Calculated properties

We ran r²SCAN on BaCaN8V4 [#162] and found that its shear modulus is 52 GPa and its modulus of elasticity in tension is 133 GPa.
When GeSiTe3 [#14] is calculated with r²SCAN+rVV10, the shear modulus is 7 GPa and the modulus of elasticity in tension is 19 GPa.
When N2Tm3 [#166] is calculated with r²SCAN+D4, the shear modulus is 56 GPa and the modulus of elasticity in tension is 144 GPa.
We ran r²SCAN+rVV10 on BeMgTe2 [#122] and found that its shear modulus is 23 GPa and its modulus of elasticity in tension is 59 GPa.
When B4FeY [#55] is calculated with r²SCAN, the shear modulus is 190 GPa and the modulus of elasticity in tension is 429 GPa.
When BaAl2O4 [P6322] is calculated with r²SCAN, the shear modulus is 40 GPa and the modulus of elasticity in tension is 105 GPa.
When OSc2Sn2Sr2 [#139] is calculated with r²SCAN+rVV10, the shear modulus is 41 GPa and the modulus of elasticity in tension is 100 GPa.
We ran r²SCAN+rVV10 on Nb2MoO8 [P1] and found that its shear modulus is 56 GPa and its modulus of elasticity in tension is 150 GPa.